First-principles data

Task: estimate the r2SCAN result for the CuRhTa (203) surface (space group Pnma).
Answer: surface energy 2.61 J/m²

Task: estimate the r2SCAN+U+rVV10 result for Ta5F19 (space group P3) (no spin).
Answer: density 4.86 g/cm³

Task: estimate the r2SCAN+U+rVV10 result for Mn(O2)(SO4)·7H2O (space group P-1).
Answer: bulk modulus 28 GPa

Task: estimate the r2SCAN+U result for AlCu2FeO5 (space group P2/c).
Answer: largest atomic moment 3.89 μB, magnetisation 0.00 T and lead of parallel spins over the best other order -87 meV per magnetic atom

Q: What does r2SCAN give for Co7Ge (space group Cmcm)?
A: The bulk modulus is 191 GPa.

Task: estimate the HSEsol result for Cs4Ag2VPS8 (space group P1).
Answer: calculated band gap 2.32 eV

Task: estimate the r2SCAN result for ZnPtO2 (space group P42/mmc).
Answer: volume 12.5 Å³ per atom

Q: What does r2SCAN+DMFT at 600 K with J = 0.6 eV and a fixed double counting give for FeGeTi (space group P-62m) (j: 0.6, double counting: fixed, bands: r2scan, kelvin: 600)?
A: The magnetic ions' share of the states at the poorer edge of the gap by DMFT, taken as 0 if there is no gap or a wide band sets it is 0.00 %.

Q: What does r2SCAN give for NbV5Zn2 (space group P-4m2) (remark: the magnetic order is undecided)?
A: The magnetic moment is 0.00 μB per atom.

Q: What does r2SCAN+U give for Li2O5V3 (space group C2/m)?
A: The largest atomic moment is 1.79 μB, the magnetisation is 0.00 T, the size of the spin polarisation at Fermi level is 0.00 % and the lead of parallel spins over the best other order is -140 meV per magnetic atom.

Task: estimate the r2SCAN result for AlIrS5Sr2 (space group P2/c).
Answer: volume 24.0 Å³ per atom

Q: What does r2SCAN give for half-Heusler lanthanum platinum bismuthide?
A: The magnetic moment is 0.00 μB per atom.

Task: estimate the r2SCAN+rVV10 result for Au2ISb (space group Pmmn).
Answer: density 9.16 g/cm³, energy above competing phases 164 meV/atom, cohesive energy 2.94 eV/atom and states at Fermi level 0.26 per eV per atom

Task: estimate the r2SCAN+rVV10 result for Sc7Zr2S11 (space group P-1).
Answer: magnetic moment 0.00 μB per atom

Task: estimate the r2SCAN result for tantalum monoarsenide (TaAs) (space group P63/mmc).
Answer: shear modulus 111 GPa and Young's modulus 276 GPa

Q: What does r2SCAN give for the B6LaMnV (110) surface (space group Imm2)?
A: The work function is 3.36 eV.